amorphous Al2O3 with 7.2×10¹⁴ F atoms/cm², reaction Al(Me2amd)* + 2 F* → Al vacancy + AlF2(Me2amd)(g) (Me2amd = N,N'-dimethylacetamidinate) at a top Al atom (originally bonded to 2 O and 2 F), lateral cell area of 1.11 nm² by r2SCAN+rVV10 (remark: not checked against measurements; one patch of a glass that a learned potential made; the surface is metastable, as it has a lower form) → desorption energy (E_des) of the etch product 3.16 eV
ZnF2 (110) surface, reaction ZnI2* → Zn vacancy + ZnI2(g) at a top Zn atom (originally bonded to 5 F), lateral cell area of 1.65 nm² by r2SCAN+rVV10 (remark: not checked against measurements; a state may be metastable) → desorption energy (E_des) of the etch product 2.85 eV